Calculated properties

## Os4Ir2B5 (P63/mmc, No. 194)
r2SCAN meta-GGA results
ΔEf: -0.22 eV per atom

## BaMnCrO6 (Pmc21)
r2SCAN+U results
ΔEf: -2.24 eV per atom